Ca2Li2STeF2 [P4mm] | LDA | ΔEf: -2.51 eV/atom
GaNiAuTi [F-43m] | PET-OMat-S (machine-learned potential) | ΔEf: -0.36 eV/atom